## Cd4Zn2S3Te3 in P1, neutral cadmium vacancy (site 3 of 4), periodic cell with 24 atoms
DFT (r2SCAN) results
mean radial displacement of the defect's first coordination shell (positive outward): -0.141 Å
maximum displacement of a host atom from its unrelaxed position: 0.400 Å